Simulation summary

cubic perovskite NbBaO3 was studied in r2SCAN, where its product of λ and the phonons' mean square energy in r2SCAN equals 474 meV² and its logarithmic mean energy of the phonons that couple equals 38.1 meV.
Within r2SCAN, the sodium platinum hydride NaPtH3 (Pm-3m, no. 221) is found to have a product of λ and the phonons' mean square energy in r2SCAN of 4697 meV² and a logarithmic mean energy of the phonons that couple in r2SCAN of 99.8 meV.